Computed values

r2SCAN+rVV10 predicts that UTeO<sub>5</sub> (Pbcm) has a mean Bader charge (U) of 3.07 e, a mean Bader charge (Te) of 2.47 e and a mean Bader charge (O) of -1.11 e. r2SCAN gives delafossite CuLaO<sub>2</sub> a mean Bader charge (La) of 2.14 e, a mean Bader charge (Cu) of 0.51 e and a mean Bader charge (O) of -1.33 e. r2SCAN gives ZnNa<sub>3</sub>F<sub>6</sub> (P2<sub>1</sub>/c) a mean Bader charge (Na) of 0.91 e, a mean Bader charge (Zn) of 1.73 e and a mean Bader charge (F) of -0.74 e. r2SCAN predicts that SnAu<sub>4</sub>Ag<sub>3</sub> (I4/mmm) has a mean Bader charge (Ag) of 0.20 e, a mean Bader charge (Au) of -0.34 e and a mean Bader charge (Sn) of 0.75 e.